Within r2SCAN+rVV10, a free-standing (111) slab of polar orthorhombic (Pca21) Hf0.5Zr0.5O2 with 2 cation layers (polar axis: c, ordering: alternate Hf/Zr planes, positive face: F⁻ added, negative face: O → F, count on each face: 1 per 45 Å² cell) (remark: not checked against measurements) is found to have a CN_eff (cation layer 1 from the polarization's positive face) of 5.7 and a CN_eff (cation layer 2 from the polarization's positive face) of 5.8.
Within r2SCAN+rVV10, a free-standing (101) film of 5 cation layers cut from tetragonal (P42/nmc) HfO2 (indexed on a 3.6 × 3.6 × 5.2 Å cell, with 2 × (O replaced by 2 F) on each face per 45 Å² cell) (remark: not checked against measurements; it may have no barrier to the lower form; only metastable) is found to have an effective coordination number (ECoN) of cation layer 1, counted from the surface (average of the two surfaces) of 5.5, an effective coordination number (ECoN) of cation layer 2, counted from the surface (average of the two surfaces) of 6.2 and an effective coordination number (ECoN) of cation layer 3, counted from the surface (average of the two surfaces) of 6.4.
a slab model of the tetragonal ZrO2 (001) surface (P42/nmc, free-standing, 7 cation layers) (indexed with a = 3.6 Å, b = 3.6 Å, c = 5.2 Å, no adsorbates) was studied in r2SCAN+rVV10 (remark: not checked against measurements), where its effective coordination number (ECoN) of cation layer 1, counted from the surface (average of the two surfaces) equals 4.6, its effective coordination number (ECoN) of cation layer 2, counted from the surface (average of the two surfaces) equals 5.8, its effective coordination number (ECoN) of cation layer 3, counted from the surface (average of the two surfaces) equals 6.3 and its effective coordination number (ECoN) of cation layer 4, counted from the surface (average of the two surfaces) equals 6.4.
free-standing Al2O3(001) (θ parent phase, C2/m, thickness of 6 cation layers) (indexed on a 11.8 × 2.9 × 5.6 Å cell, 2×1 cell, with 2 × (O replaced by 2 F) on each face per 34 Å² cell) was studied in r2SCAN+rVV10 (remark: not checked against measurements), where its effective coordination number (ECoN) of cation layer 1, counted from the surface (average of the two surfaces) equals 4.7, its effective coordination number (ECoN) of cation layer 2, counted from the surface (average of the two surfaces) equals 4.9 and its effective coordination number (ECoN) of cation layer 3, counted from the surface (average of the two surfaces) equals 4.9.
Within r2SCAN+rVV10, an unsupported orthorhombic TiO2(110) film (α-PbO2 type, Pbcn, 4 cation layers) (indexed with a = 4.5 Å, b = 5.5 Å, c = 4.9 Å, no adsorbates) (remark: not checked against measurements) is found to have an effective coordination number (ECoN) of cation layer 1, counted from the surface (average of the two surfaces) of 5.1 and an effective coordination number (ECoN) of cation layer 2, counted from the surface (average of the two surfaces) of 5.7.